LuHgPb in P63/mmc, hexagonal
functional: HISS
density of states within about 0.2 eV of the Fermi level: 0.362 states/eV per atom